DFT results

When Al(CH3)3 adsorbed on the F-precovered (9.8 nm⁻²), Al/Ir-terminated IrAl(110) surface (slab area 1.02 × 10⁻¹⁴ cm² per cell) is calculated with r2SCAN+rVV10//rev-vdW-DF2 (remark: the same calculation in rev-vdW-DF2 missed its lab check on clean surfaces; the surface itself rearranges; the layer rearranges into a higher form than its reference, and a lower one may exist; an adsorbed state may be short-lived; it may split as it lands; the layer has a lower arrangement that the search missed; the search may have missed a lower arrangement of the layer; may include a further rebuilding of the surface), the adsorption energy E_ads (negative = bound) is -3.09 eV.
We ran HSE06-D3//r2SCAN+rVV10 on Si2Cl6 adsorbed on fluorinated rutile SnO2(110), with 4.7 terminal F and 4.7 bridging F per nm² (coverage 0.78 per nm², intact) (remark: not checked against measurements; depends on the slab's thickness; at best metastable, as a reacted form is lower in r2SCAN+rVV10) and found that its adsorption energy (negative if bound) is -0.73 eV.
When CH2NCCH on the Al/Cu-terminated (101) facet of the θ phase of CuAl2 is calculated with r2SCAN+rVV10//rev-vdW-DF2 (remark: the same calculation in rev-vdW-DF2 missed its lab check), the adsorption energy E_ads (negative = bound) is -3.00 eV and the E_form (ref. CH4(g), NH3(g), H2(g)) is 5.02 eV.
When CH3CHCHN(CH3)CH3 on a NiSi(010) surface terminated by both Ni and Si atoms (indexed with b < a < c) is calculated with r2SCAN+rVV10//rev-vdW-DF2 (remark: the same calculation in rev-vdW-DF2 missed its lab check), the adsorption energy E_ads (negative = bound) is -2.39 eV and the E_form (ref. CH4(g), NH3(g), H2(g)) is 3.26 eV.
When CO-precovered Mo(321) (7.2 CO per nm²) with adsorbed MoF6 (slab area 1.11 × 10⁻¹⁴ cm² per cell) is calculated with rev-vdW-DF2 (remark: this method missed its lab check on clean surfaces; the layer rearranges into a higher form than its reference, and a lower one may exist; an adsorbed state may be short-lived), the adsorption energy E_ads (negative = bound) is -1.81 eV.
When CO* on Ir(211) at a CO precoverage of 9.1 nm⁻² (slab area 1.09 × 10⁻¹⁴ cm² per cell) is calculated with optB88-vdW//rev-vdW-DF2 (remark: the same calculation in rev-vdW-DF2 missed its lab check on clean surfaces), the adsorption energy E_ads (negative = bound) is -1.59 eV and the E_ads − E_ads(clean surface), positive if weaker is 0.80 eV.
We ran ωB97M-V//r2SCAN+rVV10 on OH adsorbed on fluorinated anatase TiO2(001), with 4.7 terminal F per nm² (coverage 0.78 per nm², intact) (remark: not checked against measurements; the real surface's reconstruction is left out) and found that its adsorption energy (negative if bound) is -0.86 eV.
When Ru(CH2CHCHCH2)(PhEt) adsorbed on Ru(0001) precovered with 7.5 CO per nm² (1.59 nm² cell, PhEt: ethylbenzene) is calculated with optB88-vdW//rev-vdW-DF2 (remark: the same calculation in rev-vdW-DF2 missed its lab check on clean surfaces; an adsorbate's ring lies on the surface, and has nearly left its metal; an adsorbed state may be short-lived), the adsorption energy E_ads (negative = bound) is -1.91 eV.
When the O3/RuO2(110) adsorption system with a bare substrate (molecular adsorbate, areal density 0.85 nm⁻²) is calculated with r2SCAN+rVV10 (remark: this method missed its lab check; the slab's magnetism is unchecked; the slab's magnetism is probably much exaggerated; at best metastable, as a reacted form is lower in r2SCAN+rVV10), the adsorption energy (negative if bound) is -3.03 eV.
When NF3 adsorbed on fluorinated β-Ga2O3(010), with 2.9 terminal F and 8.7 bridging F per nm² (coverage 0.73 per nm², intact) is calculated with HSE06-D3//r2SCAN+rVV10 (remark: not checked against measurements; the surface is metastable, as it has a lower form), the adsorption energy (negative if bound) is -0.37 eV.
When NO adsorption on chlorinated monoclinic HfO2(-111) bearing 2.3 μ1-Cl and 6.9 μ2-Cl per nm² (molecular adsorbate, areal density 0.76 nm⁻²) is calculated with HSE06-D3//r2SCAN+rVV10 (remark: not checked against measurements), the adsorption energy (negative if bound) is -0.17 eV.
We ran r2SCAN+rVV10//rev-vdW-DF2 on AlH3(N(CH3)3)/RuAl(110) (Al/Ru termination) (remark: the same calculation in rev-vdW-DF2 missed its lab check; the slab's lower magnetic state isn't used) and found that its adsorption energy E_ads (negative = bound) is -4.13 eV and its formation energy (reference phases: Al(s), CH4(g), NH3(g), H2(g)) is -1.21 eV.
We ran optB88-vdW//rev-vdW-DF2 on CH3 on Al/Co-terminated CoAl(110) in the presence of preadsorbed Al(CH3) (7.7 × 10¹⁴ cm⁻²) (slab area 0.91 × 10⁻¹⁴ cm² per cell) (remark: the same calculation in rev-vdW-DF2 missed its lab check on clean surfaces) and found that its adsorption energy E_ads (negative = bound) is -0.62 eV and its E_ads − E_ads(clean surface), positive if weaker is 1.56 eV.
When Cl* on Rh(111) with 9.9 pre-adsorbed AlCl* per nm² (slab area 1.01 × 10⁻¹⁴ cm² per cell) is calculated with optB88-vdW//rev-vdW-DF2 (remark: the same calculation in rev-vdW-DF2 missed its lab check on clean surfaces; the layer rearranges into a higher form than its reference, and a lower one may exist), the adsorption energy E_ads (negative = bound) is -1.44 eV and the E_ads − E_ads(clean surface), positive if weaker is 2.08 eV.
We ran rev-vdW-DF2//r2SCAN+rVV10 on dicobalt hexacarbonyl tert-butylacetylene adsorbed on Ge(100)-(2×1), with one OH and one H on each dimer, and every OH on the same side of the row (molecular adsorbate, areal density 0.78 nm⁻²) (remark: not checked against measurements) and found that its adsorption energy (negative if bound) is -0.72 eV.
We ran RPBE//rev-vdW-DF2 on HI adsorbed on Si-terminated tetragonal WSi2(112) precovered with 4.8 Cl per nm² (1.24 nm² cell) (remark: the same calculation in rev-vdW-DF2 missed its lab check on clean surfaces) and found that its adsorption energy E_ads (negative = bound) is 0.49 eV.
We ran rev-vdW-DF2//r2SCAN+rVV10 on adsorbed SiHCl3 on hydroxylated hexagonal-phase La2O3(0001) with a hydroxyl density of 10.0 OH nm⁻² (molecular adsorbate, areal density 0.83 nm⁻²) (remark: not checked against measurements; one of several forms of this termination; the surface is metastable, as it has a lower form; at best metastable, as a reacted form is lower in r2SCAN+rVV10) and found that its adsorption energy (negative if bound) is -1.88 eV.
We ran rev-vdW-DF2 on SiH4 on the Si-terminated CoSi2(111) surface with a precoverage of 2.7 Cp per nm² (slab area 1.49 × 10⁻¹⁴ cm² per cell) (remark: this method missed its lab check on clean surfaces; the search may have missed a lower arrangement of the layer) and found that its adsorption energy E_ads (negative = bound) is -0.25 eV.
We ran RPBE-D3//r2SCAN+rVV10 on EtSH adsorbed on GaAs(100)-(2×2), ending in As dimers with one H each (molecular adsorbate, areal density 0.78 nm⁻²) (remark: not checked against measurements) and found that its adsorption energy (negative if bound) is -0.42 eV.
When CoCp(CO)2 adsorbed on Co/Si-terminated CoSi(100) precovered with 6.4 Cl per nm² (slab area 1.56 × 10⁻¹⁴ cm² per cell) is calculated with optB88-vdW//rev-vdW-DF2 (remark: the same calculation in rev-vdW-DF2 missed its lab check on clean surfaces; the surface itself rearranges; the layer rearranges into a higher form than its reference, and a lower one may exist), the adsorption energy E_ads (negative = bound) is -1.50 eV and the E_ads − E_ads(clean surface), positive if weaker is 0.77 eV.
We ran RPBE-D3//r2SCAN+rVV10 on PH3 adsorbed on α-quartz SiO2(10-10) with 7.6 vicinal silanols per nm² (molecular adsorbate, areal density 0.76 nm⁻²) (remark: the same calculation in r2SCAN+rVV10 missed its lab check) and found that its adsorption energy (negative if bound) is -0.27 eV.
When Zr(NEtMe)4 adsorbed on bare β-Si3N4(0001) (molecular adsorbate, areal density 0.67 nm⁻²) is calculated with rev-vdW-DF2//r2SCAN+rVV10 (remark: not checked against measurements; partly dissociated, with a bond stretched by over 18%; the surface is metastable, as it has a lower form), the adsorption energy (negative if bound) is -7.55 eV.
When MoF6 adsorbed on Si-terminated tetragonal MoSi2(112) precovered with 14.5 F per nm² (1.24 nm² cell) is calculated with optB88-vdW//rev-vdW-DF2 (remark: the same calculation in rev-vdW-DF2 missed its lab check on clean surfaces; the surface itself rearranges; the layer rearranges into a lower form than its reference; it may split as it lands; the layer has a lower arrangement that the search missed; may include a further rebuilding of the surface), the adsorption energy E_ads (negative = bound) is -0.80 eV.
We ran HSE06-D3//r2SCAN+rVV10 on NO on GaN(0001) with the top Ga atoms 75% OH- and 25% H2O-covered (molecular adsorbate, areal density 0.95 nm⁻²) (remark: not checked against measurements; the slab has an unscreened polarization field; the surface is metastable, as it has a lower form) and found that its adsorption energy (negative if bound) is -0.18 eV.